Calculated properties

Q: What does DFT-HSE06 give for P on Si's site next to interstitial C in 4H-SiC in P63mc (4H polytype, charge 0, spin 1/2, on the hexagonal site of Si, about Cs symmetry, nucleus: C with 4 Si at 1.85 to 1.89 Å, 3.76 Å from the atom with the most spin, mean of 2 alike)?
A: The A_iso(¹³C) is 22.5 MHz, the axial component b of the carbon-13 hyperfine tensor (A∥ = a + 2b) is 2.16 MHz, the Voronoi spin population of the atom is 0.022 electrons, the site-projected net spin of s character (PAW sphere) is 0.003 electrons and the p-orbital spin population in the atom's PAW sphere is 0.011 electrons.

Task: estimate the DFT-HSE06 result for the carbon self-interstitial next to a hydrogen interstitial in C (carbon) in Fd-3m, No. 227 (charge 0, spin 1/2, about Cs symmetry, nucleus: C with 3 C at 1.32 to 1.42 Å, part of the defect and with the most spin).
Answer: A_iso(¹³C) 87.9 MHz, axial component b of the carbon-13 hyperfine tensor (A∥ = a + 2b) 79.7 MHz, Voronoi spin population of the atom 0.667 electrons, site-projected net spin of s character (PAW sphere) 0.026 electrons and p-orbital spin population in the atom's PAW sphere 0.430 electrons